Calculated properties

rev-vdW-DF2 run on TaMoTe4 [P-6m2, #187], neutral antisite Ta on the Mo sublattice, 24-atom supercell, referenced to the pure elements finished: defect formation enthalpy ΔH_f = -0.21 eV
revTPSS run on Na4RuPtSb4 [P-1], neutral Pt-on-Na antisite (15-fold site), 30-atom cell, from the pure elements (remark: doubtful: it includes the strain energy of another functional's geometry) finished: defect formation enthalpy ΔH_f = 0.71 eV